Within r2SCAN, B on Ge's site next to Sb on Ge's site in diamond-cubic Ge (space group Fd-3m) (at the measured lattice, charge 0, atom: Sb with 1 B at 2.33 Å and 3 Ge at 2.65 Å, part of the defect) is found to have a Bader charge of Sb (ground state) of 0.10 e.
oxygen interstitial near the heterointerface of an amorphous HfO$_2$ film on amorphous In$_2$O$_3$ (0.0 Å from interface 1 inside amorphous HfO$_2$, coordinated by 1 Hf + 2 O in the +2 charge state and by 2 Hf + 1 In in the -2 state) was studied in HSE06 (remark: one site in one model; not converged with the cell's size; this method missed its lab check), where its effective correlation energy U (charge +1) equals 0.07 eV, its effective correlation energy U (charge 0) equals 1.33 eV and its effective correlation energy U (charge -1) equals -0.96 eV.
Within ωB97M-V/SMD//B3LYP-D4, the aqueous cleavage of the Si-O bond of Si(OH)2F-OSi(OH)3 (a cluster model of SiO2) by acid hydrolysis with H3O⁺ (4 further explicit waters, etchant at 1 mol/L, associative path) (remark: this method missed its lab check; probably too high, as the hydronium must stay beside the bond) is found to have an electronic energy of the fourth transition state relative to the separated reactants (Si-O breaks) of -16.7 kJ/mol and an electronic energy of the product complex relative to the separated reactants of -42.1 kJ/mol.
An O atom (bonded to 3 In; 3.99 Å from the defect) at an O vacancy (charge +2; the missing O was bonded to 2 In and 1 Zn; nearest metals Zn at 2.2 Å, In at 2.3 Å, In at 2.9 Å, Ga at 3.0 Å and In at 3.6 Å) in amorphous oxide with a metal composition of In:Ga:Zn = 10:1:1 was studied in r2SCAN (remark: not checked against measurements; a learned potential made the glass; without the cell's charged background, about 0.2 eV higher per unit of positive charge; with the core hole its sign may differ), where its initial-state O 1s binding-energy shift (relative to its element's mean in the defect-free film) equals -0.01 eV and its initial-state O 1s binding-energy shift (relative to the same atom without the defect) equals 0.10 eV.
Nb5 cluster adsorbed on monolayer WS$_2$ (most stable cluster geometry obtained, surface reaction not included) was studied in r2SCAN+rVV10 (remark: this method missed its lab check), where its energy per atom relative to the bulk metal equals 2.53 eV, its binding energy per atom against free atoms (positive if bound) equals 4.23 eV and its energy to split into adsorbed clusters of 3 and 2 atoms equals 3.73 eV.
Within ωB97M-V/SMD//B3LYP-D4, the first transition state in the aqueous cleavage of the Zr-O bond of Zr(OH)3-OZr(OH)3 (a cluster model of ZrO2) by NH2OH (by its O) (3 further explicit waters, etchant at 1 mol/L, a path on which the metal first binds the new group; at this point: Zr-O forms and H transfer) is found to have a Zr-O Wiberg bond order (bond to the leaving group) of 0.51, an intrinsic atomic orbital charge on the central Zr of 1.77 e, an intrinsic atomic orbital charge on the leaving O of -0.83 e and a Zr-O Wiberg bond order (forming bond) of 0.07.
Within PBEsol, an ordered alloy with Pb on 1 of 16 Cu sites in Cu (space group Fm-3m) (neutral Cu15Pb cell of symmetry Im-3m, in tension along [110], other stresses relaxed) is found to have a true tensile stress (at 1% tensile strain) of 1.12 GPa, a true tensile stress (at 2.5% tensile strain) of 2.45 GPa, a true tensile stress (at 5% tensile strain) of 3.65 GPa, a true tensile stress (at 6.2% tensile strain) of 3.82 GPa, a true tensile stress (at 6.8% tensile strain) of 3.84 GPa and a true tensile stress (at 7.5% tensile strain) of 3.82 GPa.
Within r2SCAN on HSE06 geometries, substitutional vanadium on the hafnium site in monoclinic hafnium dioxide (charge +2, spin 1/2, about C1 symmetry, nucleus: V with 6 O at 1.73 to 2.25 Å, part of the defect, 2.85 Å from the atom with the most spin) (remark: transition-metal guests' couplings missed their lab check; a lower, rearranged state exists) is found to have an isotropic ⁵¹V hyperfine coupling a of -3.12 MHz and an axial ⁵¹V hyperfine coupling b (A∥ = a + 2b) of 0.89 MHz.
Within LAK on r2SCAN geometries, an O atom (bonded to 1 In and 2 Ga; 2.88 Å from the defect) at an O vacancy holding one H (charge -1; as H on metal; the missing O was bonded to 1 In, 1 Ga and 2 Zn; nearest metals Ga at 2.0 Å, Zn at 2.1 Å, Zn at 2.1 Å, In at 2.5 Å and Ga at 3.3 Å) in amorphous oxide with a metal composition of In:Ga:Zn = 3:1:2 (remark: such values missed their lab check; a learned potential made the glass; it may ionize in a larger cell; metals trap two of the electrons, and in HSE06 such forms are almost never as stable as charge +1) is found to have a quadrupole coupling C_Q of ¹⁷O of 5.69 MHz.
Interstitial As in MgO (space group Fm-3m) (charge -1, no free-carrier scattering, 1e20 defects/cm³) was studied in HSE06 (partly with r2SCAN force constants) + T-matrix and Boltzmann transport (remark: the same calculation in r2SCAN missed its lab check on dopants that give free carriers; the defect's scattering is probably a little low), where its lattice thermal conductivity at 300 K (with only the defect's force-constant change, as if it had no mass) equals 29.1 W/(m K).
An O atom (bonded to 2 In and 1 Zn at 1.93 to 2.14 Å) in amorphous ternary oxide containing indium and zinc in a mole ratio of 5 to 1 (quenched structure 4, no defects) was studied in LAK on r2SCAN geometries (remark: such values missed their lab check; a learned potential made the glass), where its quadrupole coupling C_Q of ¹⁷O equals 1.65 MHz.
gaseous CoH(cod) (name: (1,5-cyclooctadiene)hydridocobalt) was studied in G0W0@ωB97X-D3(BJ)//ωB97X-D3(BJ) (remark: not checked against measurements; a ground state's spin is unsure), where its binding energy of occupied level 13 (counted from the highest, with levels of like energy grouped) equals 10.8 eV, its binding energy of occupied level 14 (counted from the highest, with levels of like energy grouped) equals 11.9 eV, its binding energy of occupied level 15 (counted from the highest, with levels of like energy grouped) equals 11.9 eV, its binding energy of occupied level 16 (counted from the highest, with levels of like energy grouped) equals 11.9 eV, its binding energy of occupied level 17 (counted from the highest, with levels of like energy grouped) equals 12.5 eV and its binding energy of occupied level 18 (counted from the highest, with levels of like energy grouped) equals 12.5 eV.
Within HSE06, a nearest-neighbor Mg$_\text{B}$–H$_\text{i}$ pair in h-boron nitride (at the measured lattice, charge -1, spin 1/2, about Cs symmetry, nucleus: N with 1 H at 1.02 Å, 2 B at 1.44 Å and 1 Mg at 2.17 Å, 3.69 Å from the atom with the most spin) (remark: this charge is never the stable one) is found to have an isotropic ¹⁴N hyperfine coupling a of 8.40 MHz, an axial ¹⁴N hyperfine coupling b (A∥ = a + 2b) of 1.49 MHz, a quadrupole coupling eQVzz/h of ¹⁴N of -1.57 MHz, a field-gradient asymmetry η of 0.78, a net spin on the atom (in its Voronoi cell) of 0.028 electrons and a net s spin on the atom (in its PAW sphere) of 0.003 electrons.
A gain peak (mostly the N-H stretch of weakly hydrogen-bonded NH2 bonded to Hf and Si) in the infrared difference spectrum (after less before, reacting groups only, field normal to the surface, 20 cm-1 line width) of the step N-H* + HfBr4 → N-HfBr3* + HBr on β-Si$_3$N$_4$(0001) covered with NH$_2$ (6.0 nm⁻²) and NH (6.0 nm⁻²) (cell area 1.5 nm²) was studied in r2SCAN+rVV10 (remark: such values missed their lab check in r2SCAN+rVV10; the product may have lower forms), where its harmonic wavenumber equals 3317 cm-1.
A surface O atom (bonded to H and 2 La, and to Al of the adsorbate; donating an H bond to O; 0.2 Å above the adsorbate-free surface's top heavy atom) beside the adsorbed product of the step O-H* + AlEt3 → O-AlEt2* + C2H6 on hydroxyl-terminated hexagonal La$_2$O$_3$(0001) with a surface OH density of 10.0 nm⁻² (adsorbed at a surface density of 0.83 × 10¹⁴ per cm²) was studied in r2SCAN ΔSCF on r2SCAN+rVV10 geometries (remark: its lab check passed, but had no case like this; one of several forms of this termination; the surface is metastable, as it has a lower form; the substrate's O line converged slowly; the product may have lower forms; a little less sure, as it converged slowly), where its core-level O 1s binding-energy shift (relative to the substrate's own line) equals 3.00 eV and its final-state (screening) part of the O 1s shift (relative to the substrate's own line) equals 1.48 eV.
Within HSE06-D3(BJ)//r2SCAN+rVV10, the ligand transfer F* + SiBr4 → Br* + SiFBr3, which hands Br to a top Al atom (originally bonded to 5 F) on α-AlF3(01-12) at its fivefold site (1.92 nm² cell) (remark: r2SCAN+rVV10 missed its lab check on barriers) is found to have an activation barrier (from the adsorbed state) of 0.25 eV, a transition-state energy (relative to the separated reactants) of -0.41 eV and a reverse barrier (from the adsorbed state) of 0.12 eV.
Within a mean-field microkinetic model on optB88-vdW//rev-vdW-DF2 (worse than guessing on published processes), IrAl atomic layer deposition (thermal, dose order Ir(acac)(CO)$_2$, Al(CH$_3$)$_3$, H$_2$, starting surface Al/Ir-terminated IrAl(110)) (doses: 10 Pa for 2 s then 100 Pa for 10 s then 100 Pa for 10 s, with 5 s purges, acac: acetylacetonate) (remark: this model missed its lab check; growth from the precursor alone may be false; the model has no sink for the precursor's carbon, so any that stays limits growth; no growth of IrAl, with solid Al2O3 favoured; that may be false, as this functional puts deposition too far uphill) is found to have a net Al growth per cycle (200 °C) of 0.031 atoms/nm² and a net Ir growth per cycle (200 °C) of 0.12 atoms/nm².
An O atom (neighbours Ga at 1.88 Å (which has 5 O), Ga at 1.89 Å (5 O), Ga at 1.98 Å (4 O); 2.93 Å from the defect) at an O vacancy (charge 0; the missing O was bonded to 3 Ga; nearest metals Ga at 1.4 Å, Ga at 1.7 Å, Ga at 2.8 Å, Ga at 3.1 Å and Ga at 3.3 Å) in amorphous ternary oxide containing indium and gallium in a mole ratio of 1 to 5 (broadening width 1 eV, energies corrected to reproduce the experimental peak in ZnO) was studied in r2SCAN with a full core hole (remark: such values missed their lab check; a learned potential made the glass; includes a lasting rearrangement of the glass), where its onset of the O K-edge absorption (where the cross-section reaches 0.25 Mb) equals 531.64 eV, its centroid of the O K-edge absorption (over 528 to 548 eV) equals 539.25 eV, its peak energy of the O K-edge absorption (1st of 4 peaks) equals 534.7 eV, its peak energy of the O K-edge absorption (2nd of 4 peaks) equals 536.8 eV, its peak energy of the O K-edge absorption (3rd of 4 peaks) equals 539.2 eV and its peak energy of the O K-edge absorption (4th of 4 peaks) equals 542.1 eV.
the reaction ZrCp2Cl2* + Al(C2H5)3* → Al(C2H5)3Cl* + ZrCp2Cl* on Al-terminated D023-ZrAl3(110) was studied in harmonic transition-state theory on optB88-vdW//rev-vdW-DF2 (remark: the same calculation in rev-vdW-DF2 missed its lab check on barriers), where its log10 of the forward rate constant in s⁻¹ (200 °C, per site at unit coverages) equals 8.9, its log10 of the forward rate constant in s⁻¹ (300 °C, per site at unit coverages) equals 9.7, its log10 of the forward rate constant in s⁻¹ (400 °C, per site at unit coverages) equals 10.3 and its log10 of the backward rate constant in s⁻¹ (300 °C, per site at unit coverages) equals 7.2.
Within RPBE//r2SCAN+rVV10, the reaction GeH4(g) + H* → GeH3* + H2(g) (exchange with a surface group; the molecule's H atom bonds to the surface group's H atom, and the rest of the molecule stays on the surface) at a surface N adatom on H-covered AlN(0001)-2×2 with N adatoms (1.00 nm² cell) (remark: not checked against measurements; the product isn't quite the equation's) is found to have a reverse barrier (from the adsorbed products) of 0.51 eV.
Within r2SCAN, a nearest-neighbor Mg$_\text{Ga}$–H$_\text{i}$ pair in cubic gallium(III) arsenide (charge 0, Cs symmetry, local vibrational mode: the 2nd highest of 5) (remark: the cell may be too small; less sure, as it changed much with one k-point) is found to have a share of the mode's kinetic energy (on the defect's H) of 0.90, a share of the mode's kinetic energy (on the defect's Mg) of 0.06, a share of the mode's kinetic energy (on an As 1.51 Å from the defect's H) of 0.03 and an angle of the motion from a ⟨100⟩ direction (for the defect's H) of 24 degrees.
An In atom (bonded to 5 O; to 6 O without the defect; 3.23 Å from the defect) at an O vacancy holding two H (charge 0; as two H on metals; the missing O was bonded to 3 In; nearest metals In at 1.9 Å, In at 2.1 Å, In at 2.3 Å, In at 3.1 Å and Ga at 3.4 Å) in amorphous oxide with a metal composition of In:Ga:Zn = 2:1:1 was studied in r2SCAN (remark: such values missed their lab check, which had only other elements; a learned potential made the glass), where its quadrupole coupling C_Q of ¹¹⁵In equals 256 MHz and its field-gradient asymmetry η equals 0.29.
Within r2SCAN+rVV10, an unsupported 5-cation-layer Hf$_{0.5}$Zr$_{0.5}$O$_2$ (101) slab cleaved from the tetragonal P42/nmc phase (Miller indices referred to a 3.6 × 3.6 × 5.2 Å cell, alternating Hf and Zr planes, 1 H$_2$O adsorbed per 45 Å² cell on each surface) (remark: not checked against measurements; the bare film is only metastable; sensitive to the arrangement of H) is found to have a change in ionisation energy from the bare film (from the bulk band edge, mean of both faces) of -0.41 eV.
La$_\text{Zn}$ in ordered ZnSe$_{0.25}$S$_{0.75}$ (space group P$\bar{4}$3m) (ordered alloy, elemental reference states for all atomic chemical potentials) was studied in r2SCAN with HSE06 band edges (remark: not converged with the cell's size; not checked against measurements), where its formation energy with Fermi level in mid gap equals -1.65 eV and its most stable charge with Fermi level in mid gap equals 1 e.